{"compound": "VTe2 (vanadium ditelluride)", "system": "ultrathin sheet", "method": "PW91", "spin polarization near the Fermi level [%]": -5.93}
{"compound": "NbGeO4", "space_group": "I-4m2", "method": "r²SCAN", "theoretical energy gap [eV]": 0.00}
{"compound": "cubic potassium antimonide", "system": "with the lattice vectors of K3Bi", "method": "PET-MAD-S 1.6 (machine-learned potential)", "lowest zone-centre optic mode frequency (negative when imaginary) [1/cm]": 50.98}
{"compound": "LaNi2Sn2", "space_group": "P4/nmm", "method": "PBE", "lattice parameter a [Å]": 4.491, "length of lattice vector c [Å]": 10.21}
{"compound": "TaNb3N4", "space_group": "P-6m2", "method": "PBEsol", "density of states within about 0.4 eV of the Fermi energy [states/eV per atom]": 0.110, "configurational energy (Fmm2 ordering taken as zero) [meV/atom]": -0.646}
{"compound": "Ge4S2SeTe", "space_group": "Pm", "system": "(001) in-plane biaxial strain of -1%", "method": "LDA", "harmonic mean of the directional hole effective masses [m_0]": 0.530}
{"compound": "AgCu5Sn2", "space_group": "Pm", "method": "LDA", "volume per atom [Å^3/atom]": 14.2}
{"compound": "MoSe2 (molybdenum diselenide)", "system": "ultrathin sheet, biaxial strain ε_∥ = +0.75%", "method": "PBEsol", "CBM effective mass [m_0]": 0.51}